Calculated properties

Q: What does GGA-PBEsol give for migration of Cl along a Σ3 [1-10](112) symmetric tilt grain boundary in fcc-Rh (remark: the same calculation in r2SCAN missed its lab check; may depend on the cell's width)?
A: The migration activation energy Em of interstitial(cy) Cl parallel to [11-1] is 2.52 eV.

Q: What does RPBE give for Cl diffusion along the coincidence interface of Mo(110) with bcc Ta(110) (surface cell ratio 9:8, misorientation 19.5°, Ta strain ε1 = 1.1%, ε2 = 1.1%) (remark: the same calculation in r2SCAN missed its lab check; an idealized interface; metastable, as the host can rebuild around the defect; the defect probably lies lower away from the interface; an atom of the conductor has entered the other material)?
A: The migration activation energy Em of interstitial(cy) Cl parallel to [-111] is 0.54 eV and the migration activation energy Em of interstitial(cy) Cl parallel to [1-12] is 0.54 eV.